Computed values

We ran r2SCAN+rVV10 on Sn$_2$Cl$_3$F (C2/m) and found that its hole mass (at 2° from [10−1]) is 2.0 m_e, its hole mass (along b) is 4.0 m_e and its hole mass (at 22° from [101]) is 4.8 m_e.

When ZnMnF4 (P21/c) is calculated with r2SCAN+U, the hole mass (at 4° from [10−1]) is 12 m_e and the hole mass (along b) is 17 m_e.

We ran r2SCAN+rVV10 on Tl$_2$MnZr$_2$Se$_6$ (C2/m) and found that its hole mass (at 8° from [101]) is 0.26 m_e, its hole mass (at 19° from [10−1]) is 1.7 m_e and its hole mass (along b) is 2.2 m_e.

We ran r²SCAN on Cs2NaPu3O12 (R-3m) and found that its hole mass (in the ab plane) is 6.9 m_e and its hole mass (along c) is 7.6 m_e.

We ran r2SCAN+rVV10 on LiTlAg2Br6 (R3) and found that its hole mass (in the ab plane) is 2.4 m_e and its hole mass (along c) is 2.3 m_e.

When NaAcP$_2$S$_6$ (P-1) is calculated with r²SCAN, the hole mass (at 20° from [11−1]) is 1.4 m_e, the hole mass (at 9° from [101]) is 3.1 m_e and the hole mass (at 22° from [1−10]) is 7.5 m_e.

We ran r2SCAN+rVV10 on C$_{11}$H$_{10}$F$_2$O$_2$ (P-1) and found that its hole mass (along a) is 0.90 m_e and its hole mass (at 28° from [01−1]) is 32 m_e.

We ran r2SCAN+rVV10 on KSr2USe5 (#71) and found that its hole mass (along b) is 0.37 m_e, its hole mass (along c) is 2.8 m_e and its hole mass (along a) is 11 m_e.